DFT results

Q: What does HSE06 + transition-state theory with a kT/h prefactor give for a Ga dangling bond (backed by two As and one O) near the interface of Al2O3 on cation-terminated In0.5Ga0.5As(001) (0.5 Å into the In0.5Ga0.5As from interface 2, the lower cation-terminated (001) face of In0.5Ga0.5As against Al2O3, total charge 0, reaction: Ga-H → bare Ga + H in a nearby bond) (remark: one path at one site in one model; the bonds that change differ from those named; the products have a lower arrangement; not checked against measurements)?
A: The log10(k$_{rev}$/s⁻¹) with zero-point energy correction at 125 °C is 9.9 and the log10(k$_{rev}$/s⁻¹) with zero-point energy correction at 400 °C is 11.4.

Task: estimate the HISS + transition-state theory with a kT/h prefactor result for missing O atom near the interface of amorphous HfO$_{2}$ with amorphous InGaZn$_{4}$O$_{7}$ (1.8 Å into the amorphous HfO2 from interface 1, total charge +2, reaction: H in the O vacancy + H on a nearby anion → the vacancy + H2) (remark: one path at one site in one model; may include a change elsewhere in the stack; not checked against measurements).
Answer: log10(k$_{rev}$/s⁻¹) with zero-point energy correction at 125 °C 1.2 and log10(k$_{rev}$/s⁻¹) with zero-point energy correction at 400 °C 6.2

Q: What does r2SCAN + transition-state theory with a kT/h prefactor give for Si dangling bond back-bonded to two Si and one O near the Al$_{2}$O$_{3}$/Si(001) interface (0.6 Å into the Si from interface 1, the upper (001) face of Si against Al2O3, total charge 0, reaction: Si• + H2O → Si-OH + H) (remark: one path at one site in one model; the released atom ends up bonded, not free; an end point may not be fully relaxed; more than one step, with one saddle converged; not checked against measurements)?
A: The log10(k$_{rev}$/s⁻¹) with zero-point energy correction at 125 °C is 4.4 and the log10(k$_{rev}$/s⁻¹) with zero-point energy correction at 400 °C is 8.1.

Q: What does HSE06 + transition-state theory with a kT/h prefactor give for a trivalent carbon defect bonded to three silicon atoms near the interface of SiO$_{2}$ on the polar faces of 4H-SiC (0.8 Å into the 4H-SiC from interface 2, the C face, (000-1), of 4H-SiC against SiO2, total charge 0, reaction: C-F + H2O → C-OH + HF) (remark: one path at one site in one model; not checked against measurements)?
A: The log10(k$_{rev}$/s⁻¹) with zero-point energy correction at 125 °C is -36.5 and the log10(k$_{rev}$/s⁻¹) with zero-point energy correction at 400 °C is -16.1.

Q: What does r2SCAN + transition-state theory with a kT/h prefactor give for missing O atom near the interface of amorphous Al$_{2}$O$_{3}$ with amorphous InGa$_{3}$Zn$_{2}$O$_{8}$ (1.7 Å into the amorphous InGa3Zn2O8 from interface 2, total charge +1, reaction: H in the O vacancy → the vacancy + H on a nearby anion) (remark: one path at one site in one model; an end point may not be fully relaxed; the path dips below its end; not checked against measurements)?
A: The log10(k$_{rev}$/s⁻¹) with zero-point energy correction at 125 °C is -3.4 and the log10(k$_{rev}$/s⁻¹) with zero-point energy correction at 400 °C is 3.5.

Task: estimate the r2SCAN + transition-state theory with a kT/h prefactor result for a Si₂Ge≡Si• defect at a HfO$_{2}$/SiO$_{2}$ dielectric on Si$_{0.75}$Ge$_{0.25}$(001) pseudomorphic to Si (0.4 Å into the Si0.75Ge0.25 from interface 1, the upper (001) face of Si0.75Ge0.25 against SiO2, total charge +1, reaction: Si-H → bare Si + H in a nearby bond) (remark: one path at one site in one model; the products have a lower arrangement; the same calculation in HSE06 missed its lab check).
Answer: log10(k$_{rev}$/s⁻¹) with zero-point energy correction at 125 °C 7.9 and log10(k$_{rev}$/s⁻¹) with zero-point energy correction at 400 °C 10.2

Task: estimate the HISS + transition-state theory with a kT/h prefactor result for a Si dangling bond (backed by three O) near the interface of SiO2 on Si(001) (3.1 Å into the amorphous SiO2 from interface 1, total charge 0, reaction: Si• + H2 → Si-H + H) (remark: one path at one site in one model; the products have a lower arrangement; the same calculation in HSE06 missed its lab check).
Answer: log10(k$_{rev}$/s⁻¹) with zero-point energy correction at 125 °C 10.0 and log10(k$_{rev}$/s⁻¹) with zero-point energy correction at 400 °C 11.4

Task: estimate the HISS + transition-state theory with a kT/h prefactor result for an In dangling bond (backed by two P and one O) near the interface of Al2O3 on In-terminated InP(001) (0.4 Å into the InP from interface 2, the lower cation-terminated (001) face of InP against Al2O3, total charge 0, reaction: In• + H2O → In-OH + H) (remark: one path at one site in one model; the released atom ends up bonded, not free; the products have a lower arrangement; not checked against measurements).
Answer: log10(k$_{rev}$/s⁻¹) with zero-point energy correction at 125 °C 7.6 and log10(k$_{rev}$/s⁻¹) with zero-point energy correction at 400 °C 10.0